Simulation summary

Q: What does HSE06 on r2SCAN geometries give for an In atom (bonded to 5 O at 2.05 to 2.24 Å) in low-density amorphous InGaZnO4 (5.24 g/cm³) (defect-free, quenched sample 8) (remark: such values missed their lab check, which had only other elements; a learned potential made the glass)?
A: The QCC C_Q for In-115 is 150 MHz.